Calculations on Ti2O2F (I4/mmm, tetragonal) with r²SCAN yield an energy of formation of -3.1 eV per atom.

With r²SCAN+rVV10, we obtain for Ba2BiBr (R-3m, rhombohedral) an energy of formation of -1.7 eV per atom.

With r²SCAN+rVV10, we obtain for K2MgSnI6 (R3, rhombohedral) an energy of formation of -1.2 eV per atom.

Calculations on potassium tribromide (KBr3) (R-3m, rhombohedral) with HSE06+D3 yield an energy of formation of -1.0 eV per atom.

Calculations on Sc3Al3Ge2Si (P-62m) with GGA-PBEsol yield an energy of formation of -0.6 eV per atom.

Calculations on Sc3Ti2N5 (I4/mmm) with r²SCAN yield an energy of formation of -2.1 eV per atom.

Calculations on ordered TlI0.5Br0.5 (P6_3/mmc, hexagonal) with r²SCAN+rVV10 yield an energy of formation of -0.8 eV per atom.

With r²SCAN, we obtain for barium disulfide (BaS2) (C2/c, monoclinic) an energy of formation of -1.7 eV per atom.

Calculations on Li5Pt2 (Cmmm, orthorhombic) with r²SCAN+rVV10 yield an energy of formation of -0.4 eV per atom.

Calculations on Ca3Pd4Ga4 (I-43m, cubic) with r²SCAN yield an energy of formation of -0.7 eV per atom.

Calculations on Ca3In (Pm-3m) with r²SCAN yield an energy of formation of -0.3 eV per atom.

Calculations on Lu2Ir2Al (Immm, orthorhombic) with r²SCAN+rVV10 yield an energy of formation of -1.0 eV per atom.

Calculations on CaSn4 (I4/m) with r²SCAN yield an energy of formation of -0.2 eV per atom.

Calculations on ordered TeBr0.5Cl0.5 (C2/m, monoclinic) with HSE06+D3 yield an energy of formation of -0.3 eV per atom.

With r²SCAN, we obtain for LuZn3 (Pnma, orthorhombic) an energy of formation of -0.4 eV per atom.

With HSE, we obtain for CsLi2YF6 (Fm-3m, cubic) an energy of formation of -3.1 eV per atom.